{"compound": "NiO", "space_group": "R-3m", "system": "H_i⁰, 28-atom cell", "method": "PBE+U", "total magnetic moment per cell [Bohr magnetons]": 0.997, "largest atomic spin magnetic moment [Bohr magnetons]": 1.662}
{"compound": "ordered GaTe0.5Se0.5", "space_group": "P6_3mc", "system": "Sb_Se, 1 in 8", "method": "revPBE+D3(BJ)", "remark": "doubtful: the moment doesn't fit the electron count, so bands are partly filled on this k-mesh", "total magnetic moment per cell [Bohr magnetons]": 0.555, "largest atomic spin magnetic moment [Bohr magnetons]": 0.049}
{"compound": "Li2TaNbO6", "space_group": "R3", "system": "Ti substituting for Nb, 1 in 4", "method": "RPBE", "total magnetic moment per cell [Bohr magnetons]": 1, "largest atomic spin magnetic moment [Bohr magnetons]": 0.113}
{"compound": "MgZnGe2O6", "space_group": "R3", "system": "N_O (3-fold site), 1 in 24", "method": "PBEsol", "total magnetic moment per cell [Bohr magnetons]": 1, "largest atomic spin magnetic moment [Bohr magnetons]": 0.531}
{"compound": "Ca3GeS", "space_group": "Pnma", "system": "N_S, 12.5% N", "method": "HSE06", "remark": "doubtful", "total magnetic moment per cell [Bohr magnetons]": 1}
{"compound": "anatase-type ZrO2", "space_group": "I41/amd", "system": "Nb substituting for Zr, 1 in 10", "method": "PBEsol", "total magnetic moment per cell [Bohr magnetons]": 0.926, "largest atomic spin magnetic moment [Bohr magnetons]": 0.336}
{"compound": "GaAl5N6", "space_group": "R3", "system": "C_N (site 4 of 4), 16.7% C", "method": "mBJ", "total magnetic moment per cell [Bohr magnetons]": 1, "largest atomic spin magnetic moment [Bohr magnetons]": 0.343}
{"compound": "fluorite-type SrCl2", "system": "Se_Cl, 25% Se", "method": "PBEsol", "total magnetic moment per cell [Bohr magnetons]": 1, "largest atomic spin magnetic moment [Bohr magnetons]": 0.600}